First-principles data

formula; system; method; remark; result
Al substituting for Cu at the coincidence interface of Al-terminated θ-CuAl2(001) with N-terminated WC-type TaN(0001); one antisite atom per 1.08 nm², matched at 3:15 surface cells, rotated by 15°, TaN strained by 0.1% and -3.7%; GGA-PBEsol; "the same calculation in r2SCAN missed its lab check; an idealized interface, with no sites tried inside the TaN; the conductor would break within itself first; the fracture surfaces are metastable"; Rice–Wang strengthening energy per antisite atom on the CuAl₂ fracture surface (positive if strengthening, negative if embrittling) -0.06 eV
Si_Ti at the coincidence-site interface between C54 TiSi₂(001) and wz-AlN(000-1) terminated by N; area per antisite 0.79 nm², commensurate at 4:9 surface cells, twist angle of 0.1°, in-plane strains of 2.5% and 1.9% in AlN, lattice axes labelled a < b < c; RPBE; "the same calculation in r2SCAN missed its lab check; an idealized interface, with no sites tried inside the AlN; the fracture surfaces are metastable; may depend strongly on the coverage; the conductor would break within itself first"; Rice–Wang strengthening energy per antisite atom on the TiSi₂ fracture surface (positive if strengthening, negative if embrittling) -1.38 eV